{"formula": "Si GB diffusion in fcc Al (along the Σ3(112)[1-10] STGB)", "xc": "RPBE", "remark": "the same calculation in r2SCAN missed its lab check", "energy change on segregation from the lowest-energy site in bulk Al (negative if energetically favourable) [eV]": -0.16}